Computed values

[rev-vdW-DF2] elementary step CH2C(C)CH2* + * → CH2C(C)CH* + H* on Ru(0001) (remark: this method missed its lab check): activation energy from the adsorbed reactant = 0.64 eV
[r²SCAN] Si (Fd-3m), ordered alloy with boron at a site fraction x = 1/8 on the silicon sublattice, cell formula Si7B, SG P-43m, charge 0, shear plane (111), shear direction [11-2], other σ_ij = 0: Cauchy shear stress τ under 21% shear deformation = 8.50 GPa, Cauchy shear stress τ under 24.5% shear deformation = 9.20 GPa, Cauchy shear stress τ under 28% shear deformation = 9.56 GPa, Cauchy shear stress τ under 31.5% shear deformation = 9.83 GPa, Cauchy shear stress τ under 35% shear deformation = 10.1 GPa, Cauchy shear stress τ under 36.8% shear deformation = 10.0 GPa
[PBEsol ΔSCF on r2SCAN+rVV10 geometries] clean Co(0001), surface Co atom (bonded to 9 Co, and to Cl of the adsorbate; 0.1 Å above the adsorbate-free surface's top heavy atom; one of 3 alike) beside reacted SiMe3Cl (split into C2H6Si (on Co), CH3 (on Co) and Cl (on Co)), surface coverage 1.19 nm⁻² (remark: its lab check passed, but had no case like this; its calibration, in a metal, may not carry over; other products may be lower; about the mean of a spin-split line): Co 2p3/2 BE (vs. E_F, one-point calibration to experiment) = 778.16 eV
[rev-vdW-DF2] a-SiO2 (4.1 OH/nm²), band of the O-H stretch of hydrogen-bonded OH bonded to Si (the higher in wavenumber of 2 such; one mode per cell) at the reacting site after the step O-H* + O-Hf(C5H5)(NMe2)2* → (O)2Hf(C5H5)(NMe2)* + HNMe2 (earlier: HfCp(NMe2)3 binds at O-H and loses NMe2 as HNMe2), in-plane cell area of 1.5 nm² (remark: one small patch, and a learned potential made the glass; the product may have lower forms): d_avg of the bonds involved in the stretching mode = 0.996 Å
[r2SCAN + T-matrix and Boltzmann transport] ZnInGaO4 (R3m), Sb on Zn's site, ordered model, charge +1, no free-carrier scattering, 1e20 defects/cm³, averaged over directions (remark: this method missed its lab check on dopants that give free carriers; the defect's scattering is probably a little low; the real, disordered material conducts heat much less well): phonon heat conductivity at a temperature of 200 K = 17.7 W m-1 K-1, phonon heat conductivity at a temperature of 400 K = 9.84 W m-1 K-1, phonon heat conductivity at a temperature of 600 K = 7.03 W m-1 K-1
[r2SCAN on r2SCAN+rVV10 geometries] OH-terminated amorphous Al2O3 (7.2 OH nm⁻²), intact adsorbed pyridine, surface coverage 0.90 nm⁻² (remark: one small patch, and a learned potential made the glass; the surface is metastable, as it has a lower form): adsorbate-induced vacuum level shift relative to the adsorbate-free surface = -1.05 eV
[DFT-LDA] rutile TiO2 with 1 Pb_Ti and 1 V_O per 12-f.u. cell, lowest-energy configuration found, zero stress, space group Pm, axes of the ideal rutile cell with a ≤ b (remark: not checked against measurements; the rutile cell is partly reconstructed; the rutile cell can't hold a distortion that may lower it; undoped rutile TiO2 comes out much too soft; includes local shifts around the defects): average Ti polar off-centering along a = 0.002 Å, site-averaged Ti polar displacement δ_b = 0.002 Å, mean Ti polar displacement along the c axis = 0.053 Å
[DD-r2SCAN] beta-SiC, Fe on the Si site (Fe_Si), most stable configuration of each charge state (remark: not checked against measurements): trace of the relaxation volume tensor for q = -1, E_F at the VBM = 4.8 Å3, relaxation volume in charge state -1 with the Fermi level at the conduction band minimum = 5.1 Å3, strain derivative of the defect formation energy, dE_f/dε, for biaxial tension in the (001) plane, q = -1, E_F at the VBM = -94 meV/%, rate of change of formation energy with axial tensile strain, stress applied along [110] only, charge -1, electron chemical potential at the valence band maximum = -50 meV/%
[harmonic transition-state theory on optB88-vdW//rev-vdW-DF2] CH3N* → CH2N* + H* on the Si-terminated tetragonal WSi2(112) surface (remark: the same calculation in rev-vdW-DF2 missed its lab check on barriers; the surface itself rearranges): decadic logarithm of the forward rate coefficient in s⁻¹ at 200 °C = -0.3, decadic logarithm of the forward rate coefficient in s⁻¹ at 300 °C = 2.1, decadic logarithm of the forward rate coefficient in s⁻¹ at 400 °C = 3.7, log10(k_rev/s⁻¹) at 300 °C, per site at unit coverages = 1.8
[ωB97M-V//r2SCAN+rVV10] AlF3 bulk (R-3c), etch reaction AlF3(s) + HI(g) → AlF2I(g) + HF(g) (remark: only r2SCAN+rVV10 has a lab check's verdict): total reaction energy per atom removed = 3.58 eV
[HSE] hydrogen on oxygen's site in a stack of monoclinic HfO2(001) sandwiched between TaN(001) electrodes, 2.3 Å from the outermost atomic plane of the electrode at interface 1, coordinated by 2 Hf and 1 Ta, 7.5×10¹³ cm⁻² (remark: one site in one model; the defect moves or rebonds away from this site; includes a wider rearrangement of the stack; another form of the defect shifts it differently; only its sign was checked against measurements): ΔΦ_B,n (> 0 when the effective work function increases) = -0.23 eV
[optB88-vdW//rev-vdW-DF2] step Al(CH3)(ad) + H(ad) → CH4(ad) + Al(ad) on the Mo (111) facet (remark: this method puts whole depositions too far uphill): ΔE_rxn (species adsorbed separately) = 0.12 eV
[rev-vdW-DF2] hydrogen adatom on the (111) face of rhodium with a pre-existing adlayer of 2.5 2,4-pentanedionate ligands per nm², 1.57 nm² cell, acac: acetylacetonate (remark: this method missed its lab check on clean surfaces): formation energy E_f with respect to gaseous H2 = -0.32 eV
[rev-vdW-DF2//r2SCAN+rVV10] rearranged, fluorinated (-111) surface of monoclinic HfO2 with fluorine on it, after exchange of 3.1 oxygen atoms per square nanometer for 2 F each, reaction O(surface) + F2(g) → 2 F(surface) + 1/2 O2(g), surface area of 1.31 nm² per cell (remark: not checked against measurements; a rebuilt layer, which a real surface needn't reach): average reaction energy from zero to this coverage = -4.16 eV
[transition-state theory on ωB97M(2)//PBE0-D3(BJ)] gas-phase reaction Hf(OMe)3(OiPr) → HfH(OMe)3 + Me2CO (remark: not checked against measurements; the saddle lies below the separated products): log10 of the high-pressure-limit unimolecular rate constant k∞ in s⁻¹ at 200 °C = -7.6, log10 of the high-pressure-limit unimolecular rate constant k∞ in s⁻¹ at 300 °C = -3.9, log10 of the high-pressure-limit unimolecular rate constant k∞ in s⁻¹ at 400 °C = -1.3
[binary-encounter-Bethe (BEB) theory on Hartree-Fock orbitals with an ωB97M-V threshold] gaseous TiO(OH)2, name: dihydroxooxotitanium (remark: not checked against measurements; its ionization threshold is unsure; Hartree-Fock's electronic state may differ from DFT's): total ionisation cross section σ_ion for 12 eV electrons = 0.0641 Å², total ionisation cross section σ_ion for 15 eV electrons = 0.657 Å², total ionisation cross section σ_ion for 20 eV electrons = 2.27 Å², total ionisation cross section σ_ion for 30 eV electrons = 4.77 Å², total ionisation cross section σ_ion for 50 eV electrons = 7.11 Å², total ionisation cross section σ_ion for 70 eV electrons = 7.97 Å²